[r2SCAN meta-GGA] tetragonal SnZnCs2Te4 (I-42m, no. 121), neutral zinc vacancy (V_Zn): change in net magnetic moment per vacancy = 0.00 μB
[r2SCAN+rVV10] triclinic SnCsSe3 (P-1, no. 2): calculated density = 4.80 g/cm³, energy relative to competing phases = -15 meV/atom, E_coh per atom = 3.29 eV per atom [measured: density = 4.762 g/cm³ (triclinic, single crystal, X-ray density)]
[r2SCAN meta-GGA] triclinic V8InZn16Bi7O48 (P1, no. 1): incompressibility = 87 GPa
[r2SCAN+rVV10] orthorhombic Cd2MgTe2S (Imm2, no. 44): ΔH_f = -0.81 eV per atom
[r2SCAN meta-GGA] tetragonal Ir2YP (I41/amd, no. 141): atomic volume = 17.2 Å^3/atom
[r2SCAN+rVV10] Sb2TeSe2 (R3m), neutral Se vacancy, Se-rich: E_f = 1.68 eV
[r2SCAN meta-GGA] orthorhombic Al2Cu9La3 (Immm, no. 71): ΔH_f = -0.22 eV per atom
[r2SCAN+rVV10] triclinic Pb2S5 (P1, no. 1): modulus of rigidity = 16 GPa, Young's modulus = 42 GPa
[r2SCAN meta-GGA] cubic AlCo4Fe3 (Im-3m, no. 229): ΔH_f = -0.29 eV per atom
[r2SCAN meta-GGA] RbErTe4 (P4/nbm): calculated density = 5.95 g/cm³, energy relative to competing phases = 5 meV/atom
[r2SCAN meta-GGA] orthorhombic ThBa2O4 (Pbca, no. 61): modulus of rigidity = 34 GPa, Young's modulus = 90 GPa
[r2SCAN+rVV10] HgNO2 (P21/c): atomic volume = 16.1 Å^3/atom
[r2SCAN meta-GGA] Gd3Zn11 (Immm): calculated density = 7.98 g/cm³, energy relative to competing phases = -1 meV/atom, E_coh per atom = 2.37 eV per atom, DOS at the Fermi level = 0.44 per eV per atom
[r2SCAN meta-GGA] rhombohedral GeMoO2 (R-3m, no. 166): ΔH_f = -1.28 eV per atom
[r2SCAN meta-GGA] orthorhombic Fe3ZrGe2 (Pmmn, no. 59), (1 0 1)-oriented surface: surface energy σ = 1.90 J/m^2
[r2SCAN meta-GGA] Sc2Co12P7 (P-6): atomic volume = 11.3 Å^3/atom
[r2SCAN+rVV10] orthorhombic ZnLiCl3 (Cmc21, no. 36): calculated density = 2.79 g/cm³, energy relative to competing phases = 8 meV/atom, E_coh per atom = 3.15 eV per atom
[r2SCAN+U] monoclinic V2La5O12 (C2, no. 5): ΔH_f = -3.42 eV per atom
[r2SCAN meta-GGA] tetragonal TaNiO4 (I41md, no. 109): magnetization M = 0.17 μB per atom
[r2SCAN+rVV10] rhombohedral PrTlS2 (R-3m, no. 166): modulus of rigidity = 26 GPa, Young's modulus = 66 GPa
[r2SCAN+rVV10] tetragonal Hf3Te2 (I4/mmm, no. 139): energy barrier for interlayer sliding = 7.36 meV/Å^2, sliding barrier ΔE_slide (larger value if there are two inequivalent gaps) = 7.36 meV/Å^2
[r2SCAN meta-GGA] tetragonal ordered Sn0.5Ge0.5O2 (I41md, no. 109): atomic volume = 10.7 Å^3/atom
[r2SCAN meta-GGA] Cu3Au-type Pd3Mn: calculated density = 10.46 g/cm³, energy relative to competing phases = -1 meV/atom, E_coh per atom = 4.24 eV per atom, DOS at the Fermi level = 0.79 per eV per atom
[QSGW] orthorhombic Au2CaP4 (Fddd, no. 70): lowest direct quasiparticle bandgap at the QSGW level = 1.23 eV
[the study of a defect (r2SCAN, against HSE06's band edges)] cubic La3Sb5O12 (I-43m, no. 217), zinc-for-antimony substitution (Zn_Sb): E_form (mid-gap Fermi level, growth conditions favoring the defect) = 0.72 eV, ΔH_f of the defect at E_F = E_VBM + E_g/2 on its energetically preferred site, in its most favorable growth limit = 0.72 eV
[r2SCAN meta-GGA] Ag2CuAsSe4 (I-4), (101) surface: surface energy σ = 0.26 J/m^2
[r2SCAN meta-GGA] CaAl2Si2-type Cd2BaAs2: calculated density = 6.14 g/cm³, energy relative to competing phases = -86 meV/atom, E_coh per atom = 2.79 eV per atom
[r2SCAN+rVV10] cubic FeRu2Si (Fm-3m, no. 225), (1 1 0)-oriented surface: E_vac − E_F = 4.76 eV
[r2SCAN+rVV10] TlSbTe2 (R-3m), (0001) surface, another cut: surface energy σ = 0.40 J/m^2
[r2SCAN+rVV10] tetragonal ordered Mg0.8Cd0.2Se (I-4, no. 82): magnetization M = 0.00 μB per atom
[r2SCANh] tetragonal Zn4Hg4Mg7PbS16 (I-4, no. 82): magnetization M = 0.00 μB per atom
[r2SCAN meta-GGA] Aurivillius-phase W2Bi2O9 (Pbcn, no. 60), (1 1 0)-oriented surface (remark: perhaps lowered by a distortion): surface energy σ = 0.63 J/m^2